DFT results

According to HSE06+SOC, Hg0.25Mg0.75S/Zn0.875Cd0.125Se on GaAs(001) has a conduction band offset of Zn<sub>0.875</sub>Cd<sub>0.125</sub>Se with respect to Hg<sub>0.25</sub>Mg<sub>0.75</sub>S of 0.240 eV, a valence band offset of Hg<sub>0.25</sub>Mg<sub>0.75</sub>S with respect to Zn<sub>0.875</sub>Cd<sub>0.125</sub>Se of -0.981 eV, a calculated energy gap of Hg<sub>0.25</sub>Mg<sub>0.75</sub>S of 2.880 eV and a calculated energy gap of Zn<sub>0.875</sub>Cd<sub>0.125</sub>Se of 2.139 eV.
At the a dielectric-dependent hybrid+SOC level, the AgTa<sub>0.5</sub>Nb<sub>0.5</sub>O<sub>3</sub>/LaAl<sub>0.75</sub>Sc<sub>0.25</sub>O<sub>3</sub> heterojunction grown on LaGaO<sub>3</sub>(001) (remark: this method failed a lab check: barrier for electrons) shows a conduction band offset of LaAl<sub>0.75</sub>Sc<sub>0.25</sub>O<sub>3</sub> with respect to AgTa<sub>0.5</sub>Nb<sub>0.5</sub>O<sub>3</sub> of 2.714 eV.